First-principles data

| formula | symmetry | case | method | remark | energy of substitution [eV] |
|---|---|---|---|---|---|
| Pd2Ge | I4/mmm | Ga substituting for Ge, 1 in 8 | HSE06 | - | -0.17 |
| ThSi2-type YSi2 | I41/amd | Cd substituting for Y, 1 in 18 | BLYP | doubtful: it includes the strain energy of another functional's geometry | 3.20 |
| Zn2Hg4CdTe7 | Imm2, no. 44 | Sb substitutional on Te (Sb_{Te}) (site 3 of 7), 1 out of 14 | PET-OMat-S (machine-learned potential) | - | 1.09 |
| Al7Ni | Fm-3m, no. 225 | Co substitutional on Ni (Co_{Ni}), 1 out of 4 | MACE-MPA-0 (machine-learned potential) | - | 0.15 |
| GaInN2 | Pm, no. 6 | Pb substitutional on In (Pb_{In}) (site 2 of 3), 1 out of 6 | r2SCAN | - | 2.36 |
| wurtzite-kesterite copper zinc silicon sulfide | - | Cd substitutional on Cu (Cd_{Cu}) (site 2 of 2), 1 out of 8 | r2SCAN | - | 1.82 |
| Mo3WSe4Te4 | Pmm2, no. 25 | In substitutional on Mo (In_{Mo}) (site 3 of 3), 1 out of 6 | LDA | doubtful: it includes the strain energy of another functional's geometry | 3.50 |
| PdFr2Se2 | Immm, no. 71 | As substitutional on Se (As_{Se}), 1 out of 14 | HSE06 | - | 1.61 |
| chalcopyrite magnesium silicon arsenide | - | Ca substitutional on Mg (Ca_{Mg}), 1 out of 16 | r²SCAN-L | doubtful: it includes the strain energy of another functional's geometry | -0.32 |
| IrFe4Cr | F-43m, no. 216 | Pt substitutional on Ir (Pt_{Ir}), 1 out of 4 | MACE-MPA-0 (machine-learned potential) | - | -0.24 |
| Ir3Ta2Mg2 | R-3m, no. 166 | Ru substitutional on Ir (Ru_{Ir}) (11-fold site), 1 out of 12 | r²SCAN+SOC | doubtful: it includes the strain energy of another functional's geometry | 0.86 |
| Mg9InSn2 | P4/mmm | Tl substituting for In, 1 in 4 | PET-OMat-S (machine-learned potential) | - | 0.14 |